Calculated properties

compound  case  method  remark  mean length of the stretching bonds [Å]  Cartesian force constant between the bond's two atoms (along the bond) [eV/Å²]  share of the named motion in the band [%]
amorphous SiO2 with 4.1 OH per nm²  band of the Hf-N stretch of N bonded to two C and Hf (mixed with the skeletal bend at N bonded to two C and Hf; the lower in wavenumber of 2 such; one mode per cell) at the reacting site before the step O-H* + O-Hf(C5H5)(NMe2)2* → (O)2Hf(C5H5)(NMe2)* + HNMe2 (earlier: HfCp(NMe2)3 binds at O-H and loses NMe2 as HNMe2), 1.5 nm² cell  r2SCAN+rVV10  one small patch, and a learned potential made the glass  2.083  13.3  40